CaCo2B2 in Cccm, orthorhombic
functional: r²SCAN
magnetic moment per atom: 0.00 Bohr magnetons per atom

Cs2PbF6 in P-3m1, trigonal
functional: DD-r2SCANH with spin-orbit coupling
DD-r²SCANH direct–fundamental gap difference Eg,dir − Eg: 0.00 eV

alpha-GeS
functional: rev-vdW-DF2
mass density: 4.07 g/cm³
E_hull (compound itself excluded from the hull): 24 meV atom⁻¹
experimental value: density 4.2 g/cm³ (orthorhombic, B16 type)

D022 TaAl3
functional: GGA-PBE
formation energy from the elements: -0.32 eV/atom
experimental value: formation enthalpy -95.3 kJ/mol, or -0.247 eV/atom (298 K, Knudsen effusion mass spectrometry)

BaMg2Sb2 in P-3m1, trigonal
functional: r²SCAN
bulk modulus K: 40 GPa

ZrTi2Cl6 in P-31m, trigonal
functional: r2SCAN+rVV10
magnetic moment per atom: 0.00 Bohr magnetons per atom

CuTaS3 in Pnma, orthorhombic, no spin
functional: r²SCAN
bulk modulus K: 49 GPa

BeCrF3 in Pm-3m
functional: r²SCAN
largest atomic magnetic moment: 4.26 μ_B
μ0M: 0.00 T
Fermi-level spin polarization magnitude: 0.0 %
lowest energy among non-FM spin configurations, referenced to FM: -18 meV per magnetic atom

Tl3VO4 in R3m, no spin
functional: r²SCAN
theoretical Eg (direct): 2.91 eV

VOBr in I4/m
functional: GGA-PBE
mass density: 4.65 g/cm³
E_hull (compound itself excluded from the hull): 81 meV atom⁻¹
cohesive energy (E_coh): 4.88 eV/atom
DOS at the Fermi level: 0.30 per eV per atom
experimental value: VOBr (Pmmn): density 4.53 g/cm³ (X-ray density)

SmRh5 in P6/mmm, hexagonal
functional: GGA-PBE
formation energy from the elements: -0.29 eV/atom

Zr2NCl2 in P-3m1
functional: r2SCAN+rVV10
formation energy from the elements: -2.04 eV/atom

Sr3Cr4O7 in Cmmm, orthorhombic
functional: r2SCAN+U
volume per atom: 13.7 Å³ per atom

GdI2Cl in C2/m, monoclinic
functional: r2SCAN+rVV10
mass density: 4.55 g/cm³
E_hull (compound itself excluded from the hull): 38 meV atom⁻¹
cohesive energy (E_coh): 4.05 eV/atom

CsMn2AsTe in I4mm
functional: r2SCAN+rVV10
formation energy from the elements: -0.80 eV/atom

RbAl(SO4)2 in P-3m1, trigonal
functional: HSE06
theoretical energy band gap: 7.70 eV